Simulation summary

Q: What does r2SCAN+U and HSE06 give for trigonal MnLaSbO6 (P312, trigonal) (remark: signs depend on the cell's orientation)?
A: The piezo constant e14 is 0.07 C/m2 and the piezo constant e22 is -0.50 C/m2.

Q: What does r2SCAN give for cubic Zn4B6O12Se (I-43m, cubic) (remark: signs depend on the cell's orientation)?
A: The piezo constant e14 is -0.04 C/m2.

Task: estimate the r2SCAN result for trigonal PtBaTeO6 (P312, trigonal) (remark: signs depend on the cell's orientation).
Answer: piezo constant e14 -0.07 C/m2 and piezo constant e22 -0.27 C/m2

Task: estimate the r2SCAN result for triclinic Y5La3O12 (P1, triclinic) (remark: signs depend on the cell's orientation).
Answer: piezo constant e21 0.00 C/m2, piezo constant e22 -0.03 C/m2, piezo constant e23 0.10 C/m2, piezo constant e24 0.02 C/m2, piezo constant e25 0.02 C/m2 and piezo constant e26 0.06 C/m2